The 193Ir Mössbauer spectrum of Ir3Nd2Ge5 in Ibam was studied in DFT-r2SCAN, where its average Mössbauer isomer shift (IS) referenced to iridium metal equals -0.07 mm/s.